Simulation summary

* wurtzite Al₀.₆₇Sc₀.₃₃N(0001) film sandwiched between two Pt(111) electrodes under short-circuit boundary conditions, 8 cation planes thick, ordered alloy with zigzag chains of the rarer cation, fcc Pt strained to fit the film, abrupt single-domain model, with Ti in place of the metal of the electrode's first plane at its top interface: TASK on r2SCAN+rVV10 geometries (remark: not checked against measurements; an electrode reconstructed) difference in electron barrier height averaged over both contacts (upward minus downward polarisation) -0.04 eV
* wurtzite Al₀.₆₇Sc₀.₃₃N(0001) grown on Mo(110) and capped with W(110), under short-circuit conditions, 8 cation planes thick, ordered alloy with zigzag chains of the rarer cation, bcc Mo and bcc W strained to fit the film, abrupt single-domain model: RPBE on r2SCAN+rVV10 geometries (remark: not checked against measurements) difference in electron barrier height averaged over both contacts (upward minus downward polarisation) 0.11 eV, ΔE (Pup state minus P_down state) -0.21 J/m²